Simulation summary

* VTaSi6C8 (No. 6), [100] axis strained by +3%, remaining dimensions unchanged: GGA-PBEsol density of states within about 0.4 eV of the Fermi level 0.243 states/eV per atom, spin polarisation near the Fermi level 2.41 %, largest spin moment on one atom 0.458 μB, energy relative to the unstrained cell 12.02 meV/atom, uniaxial stress, positive in tension 12.36 GPa